DFT results

a-SiO2 (4.1 OH/nm²), C atom (in C7H8OSi; bonded to 3 H and O) of the adsorbed product of the step O-H* + O-SiPh(OMe)2* → (O)2SiPh(OMe)* + MeOH (earlier: SiPh(OMe)3 binds at O-H and loses OMe as MeOH), coverage 0.69 × 10¹⁴ cm⁻² / PBEsol ΔSCF on r²SCAN+rVV10 geometries (remark: not checked against measurements; one small patch, and a learned potential made the glass; the surface is metastable, as it has a lower form; the product may have lower forms) / core-level C 1s binding-energy shift (relative to C bonded to 3 H and O in gaseous SiPh(OMe)3) 0.09 eV